First-principles data

When GeTeSe (P3m1) is calculated with DFT (PBEsol) (remark: doubtful: the cell and its end members may not have kept one structure), the energy of mixing from GeTe2 and GeSe2 in the P-3m1 structure is 39.50 meV/atom.